[GGA-PBE] Mo3NbS4Se4 (space group P3m1): calculated VBM–CBM gap = 0.00 eV
[r2SCAN+rVV10] SbSI (space group Pnma): calculated VBM–CBM gap = 1.82 eV [experimental value: optical gap = 1.95 eV (paraelectric, 300 K, optical absorption edge)]
[optB86b-vdW] WMo3S6Te2 (space group Imm2), +1.5% biaxial strain in the (010) plane: calculated VBM–CBM gap = 0.32 eV
[GGA-PBE] MoSSe, sheet: calculated VBM–CBM gap = 1.70 eV